First-principles data

PBEsol on HSE06 geometries predicts that Sb on Si's site next to interstitial N in diamond cubic Si in Fd-3m (charge +1, spin 1/2, about Cs symmetry, nucleus: Si with 1 N at 1.73 Å and 2 Si at 2.29 Å, with the most spin) (remark: sensitive to the k-mesh) has a net spin on the atom (in its Voronoi cell) of 0.278 electrons.
r2SCAN on HSE06 geometries gives fluorine on the oxygen site complexed with fluorine on the oxygen site in monoclinic hafnium oxide in P2₁/c, no. 14 (charge -1, spin 1/2, on the O site with 3 Hf at a mean 2.08 Å and the O site with 3 Hf at a mean 2.08 Å, about C1 symmetry, nucleus: F with 2 Hf at 2.16 to 2.17 Å, 1 F at 2.28 Å and 2 O at 2.44 to 2.47 Å, part of the defect, 2.96 Å from the atom with the most spin) a net spin on the atom (in its Voronoi cell) of 0.007 electrons.
r2SCAN on HSE06 geometries predicts that C on O's site next to N on O's site in alpha-quartz SiO2 in P3221 (charge 0, spin 1/2, about C1 symmetry, nucleus: Si with 3 O at 1.62 to 1.64 Å and 1 C at 1.86 Å, 1.86 Å from the atom with the most spin) has a net spin on the atom (in its Voronoi cell) of 0.017 electrons.
DD-PBE0 on HSE06 geometries gives chromium on the silicon site in 4H-silicon carbide (4H polytype, charge +1, spin 1/2, on the hexagonal site of Si, about C1 symmetry, nucleus: Si with 4 C at 1.88 to 1.91 Å, 3.1 Å from the atom with the most spin, mean of 3 alike) a net spin on the atom (in its Voronoi cell) of 0.005 electrons.